rSCAN predicts that Mn2AlZn (space group P4/mmm) (remark: doubtful) has an excess enthalpy over a mechanical mixture of Pm-3m MnAl and Pm-3m MnZn of 9.572 meV atom⁻¹.